Computed values

Calculations on the reaction GeH3* + H* → GeH2* + H2(g) (elimination from an adsorbed fragment; the group's H leaves with the other site's H) at two bonded surface atoms (Si-GeH3 and Si-H) on otherwise H-covered Si(110) (1.25 nm² cell) with r2SCAN+rVV10 yield a ZPE contribution to the activation energy of -0.09 eV.
With r2SCAN+rVV10, we obtain for the reaction O-ZrCl3* + H2O + H2O → O-ZrCl2(OH)* + HCl + H2O (co-reactant's ligand exchange; following O-H* + ZrCl4 → O-ZrCl3* + HCl; the grafted Zr is bonded to one O and one OH of the surface) on α-cristobalite SiO2(101) with single silanols (one OH per surface Si) at 4.9 per nm² (lateral cell area of 1.63 nm²) a ΔE_ZPE of the intrinsic activation barrier (adsorbed state → TS) of -0.18 eV, a zero-point correction to ETS, with the separated reactants as the zero of energy of 0.06 eV, a zero-point correction to the co-adsorption energy of both molecules before reaction of 0.24 eV and a ΔE_ZPE of the overall reaction, from separated reactants to separated products of -0.09 eV.
Calculations on the reaction Ge2H6(g) → GeH3* + GeH3* (dissociative adsorption) at the two atoms of one dimer (bare Si and bare Si) on Si0.5Ge0.5(001)-(2×1):H, with the reaction site excluded from the H coverage (lateral cell area of 2.46 nm²) with r2SCAN+rVV10 (remark: one random arrangement of the alloy) yield a ΔE_ZPE of the intrinsic activation barrier (adsorbed state → TS) of 0.00 eV, a zero-point correction to ETS, with the separated reactants as the zero of energy of 0.01 eV, a ZPE correction to the adsorption energy of the unreacted adsorbed state of 0.01 eV and a zero-point vibrational contribution to the energy of reaction, with the separated reactants as the zero of energy and the product as the final state of 0.03 eV.